Calculated properties

wurtzite ZnO (P63mc), Cu on Zn's site next to Li on Zn's site, charge 0, spin 1, about Cs symmetry, nucleus: Cu with 4 O at 1.85 to 1.92 Å, part of the defect and with the most spin by DD-PBE0 on HSE06 geometries (remark: transition-metal guests' couplings missed their lab check; the orbital term is left out, and may be large) => dipolar ⁶³Cu hyperfine coupling A_dip (A∥ = A_iso + 2A_dip) -41.8 MHz
alpha-Al2O3, C substituting for O adjacent to Cu at an interstitial site (C_O–Cu_i), charge 0, spin 1/2, about C1 symmetry, nucleus: Cu with 1 C at 1.91 Å, 5 O at 2.04 to 2.10 Å and 2 Al at 2.21 to 2.23 Å, part of the defect and with the most spin by DD-PBE0 on HSE06 geometries (remark: transition-metal guests' couplings missed their lab check; the orbital term is left out, and may be large) => dipolar ⁶³Cu hyperfine coupling A_dip (A∥ = A_iso + 2A_dip) 197 MHz